When LiZrNO (space group #59) is calculated with GGA-PBEsol, the formation energy is -2.20 eV atom⁻¹. We ran HSE on CrB-type ScSi and found that its density of states within about 0.2 eV of the Fermi energy is 0.387 states/eV per atom and its mean carrier speed at the Fermi energy is 5.684 10⁵ m/s. When Rb3La3S3Te2Se (space group Cm) (on the lattice of K3La3S3Te2Se) is calculated with GGA-PBEsol, the lowest zone-center optical phonon frequency (negative if imaginary) is 59.25 cm^-1, the mean clamped-ion dielectric constant is 5.730 and the orientationally averaged refractive index in the long-wavelength limit is 2.394. We ran PET-OMat-S (machine-learned potential) on MgAgAlTe3 (space group #8) and found that its bulk modulus K is 38 GPa. We ran GGA-PBEsol on SrNaN (space group #107) and found that its average volume per atom is 17.2 Å^3/atom. We ran HSE on Sr3In2As4 (space group #12) and found that its average volume per atom is 30.9 Å^3/atom. We ran PET-MAD-S 1.6+D3(BJ) (machine-learned potential) on HBr phase III (remark: without LO-TO splitting) and found that its maximum zone-center phonon frequency (no LO-TO splitting) is 2329 cm^-1. We ran r²SCAN on Rb4HCl3 (space group Cmmm) (at 8 GPa) and found that its average volume per atom is 26.1 Å^3/atom. When MgPd2Ga (space group Cmcm) is calculated with GGA-PBEsol, the density of states within about 0.2 eV of the Fermi energy is 0.385 states/eV per atom, the polycrystalline shear modulus in the Voigt-Reuss-Hill approximation is 35.46 GPa, the polycrystalline Young's modulus (Hill) is 97.71 GPa, the Voigt-Reuss-Hill Poisson ratio ν_VRH is 0.378, the aggregate compressional wave velocity V_P is 4.576 km s⁻¹ and the transverse elastic wave velocity in the polycrystal is 2.027 km s⁻¹. We ran vdW-DF2 on Sn5S2Te3 (space group Cm) (+2% biaxial strain in the (001) plane) (remark: doubtful: it relaxed to a cell whose proportions differ from the given one's by over 8%; without LO-TO splitting) and found that its maximum zone-center phonon frequency (no LO-TO splitting) is 208 cm^-1. We ran PET-MAD-S 1.6 (machine-learned potential) on Ba3Ga2O6 (space group I4/mmm) and found that its polycrystalline shear modulus in the Voigt-Reuss-Hill approximation is 50.37 GPa, its polycrystalline Young's modulus (Hill) is 130.2 GPa, its C11 is 154.8 GPa, its C12 is 113.0 GPa, its C13 is 58.33 GPa and its C33 is 173.9 GPa. When RbCd4P2Bi (space group #166) is calculated with r²SCAN, the average volume per atom is 28.2 Å^3/atom. When NiPtGeO6 (space group Cm) is calculated with mBEEF, the hole effective mass m_h* harmonically averaged over directions is 2.969 m_e. We ran HSE on HgAl4As4S (space group #160) (in the HgGa4As4S lattice) and found that its calculated smallest valence-to-conduction band gap at the same k-point is 1.994 eV. We ran AM05 on Nb2Rh2BiSb (space group #115) and found that its density of states within about 0.4 eV of the Fermi energy is 1.151 states/eV per atom and its maximum site-projected spin moment is 0.000 Bohr magnetons. When SrPdRuGe2 (space group #119) is calculated with r²SCAN, the density is 7.541 g cm⁻³, the average distance from each atom to its closest neighbor is 2.638 Å, the cell length a is 4.205 Å, the c is 10.97 Å and the mean distance between the palladium site and the 4 closest atoms is 2.471 Å.